Calculated properties

- molybdic anhydride (P4/ncc, no. 130): DD-r2SCANH with spin-orbit coupling excess of the least direct gap over the band gap by DD-r2SCANH 0.02 eV